DFT results

Crystal, Symmetry, System, Functional, Result
CoB, Pnma, -1.5% biaxial strain in the (001) plane, PBEsol, "energy relative to the unstrained cell 5.887 meV/atom; mean in-plane stress, positive in tension -8.549 GPa"
ordered CdSe0.6Te0.4, #44, +1.12% [100]/[001] shear strain, bond-order (force field), energy relative to the unstrained cell 0.287 meV/atom; shear stress 0.260 GPa
Zr2Rh2BiSb, #160, uniaxial [0001] strain of +1%, MACE-MPA-0 (machine-learned potential), "energy relative to the unstrained cell 1.133 meV/atom; uniaxial stress, positive in tension 1.681 GPa"
ordered InAs0.75P0.25, #215, under biaxial strain of +2.4% in the (001) plane, GFN1-xTB (tight binding), "energy relative to the unstrained cell 4.697 meV/atom; mean in-plane stress, positive in tension 1.153 GPa"